| crystal | space group | functional | remark | enthalpy of formation [eV/atom] |
|---|---|---|---|---|
| AgCoFeV | Pmmm | GGA-PBEsol | doubtful | 0.2 |
| CrGe₂ | P6₂22 | PET-OMat-S (machine-learned potential) | - | 0.1 |
| Cd₂O₆PSb | Cmcm | BEEF-vdW | doubtful: it includes the strain energy of another functional's geometry | -1.7 |
| SbY₂ | P4/nmm | SCAN | doubtful: it includes the strain energy of another functional's geometry | -0.9 |
| CrFe₁₀W | Cm | r²SCAN | doubtful: it includes the strain energy of another functional's geometry | 0.6 |
| AuPdSc₂ | P4/mmm | GGA-PBEsol | - | -0.9 |
| Eu3Sn2Se2Te3 | C2/m | MACE-MPA-0 (machine-learned potential) | - | -1.2 |
| HfNbS₄ | P2/m | LAK | doubtful: it includes the strain energy of another functional's geometry | -1.4 |